{"formula": "the gas-phase oxidative addition RuCl2(CO)2 + SiH2Cl2 → Ru(SiH2Cl)Cl3(CO)2", "xc": "ωB97X-D3(BJ)", "q_Hirshfeld(Ru) in the first reactant [e]": 0.47, "r(Si-Cl) for the reacting bond of reactant 2 [Å]": 2.04, "Mayer's bond order for the reacting silicon-chlorine bond in the second-listed reactant": 1.18, "Hirshfeld partial charge on the Si atom of the second reactant [e]": 0.35}